crystal; space group; system; theory; vacuum work function [eV]
monoclinic TaZr2Te6; C2/m; ultrathin sheet, number of layers: 1; rev-vdW-DF2; 4.79
monoclinic Ni3Sb2As2(0 1 0) surface; P21/c; 12.7 Å thick film; BEEF-vdW; 4.87
Sn6Au2Pd; -; (100)-cut slab, thickness t ≈ 10 Å (ordered-cell indices); DFT-LDA; 4.48
tetragonal Zn3RuHf4(1 1 0) surface; P4/mmm; 6.9 Å thick film; r²SCAN; 4.35